{"compound": "amorphous InGaZnO4 of low density (5.53 g/cm³)", "system": "In atom (bonded to 4 O and 1 H; to 4 O without the defect; 2.30 Å from the defect) at interstitial H (charge -1; as H on metal; nearest metals Zn at 1.6 Å, Zn at 1.7 Å, In at 2.3 Å, Ga at 3.3 Å and Zn at 3.5 Å)", "method": "r²SCAN", "remark": "not checked against measurements; a learned potential made the glass; usually not the lowest form at this charge; without the cell's charged background, about 0.2 eV higher per unit of positive charge; with the core hole its sign may differ", "initial-state In 1s binding-energy shift (relative to its element's mean in the defect-free film) [eV]": 0.31, "initial-state In 1s binding-energy shift (relative to the same atom without the defect) [eV]": -0.05}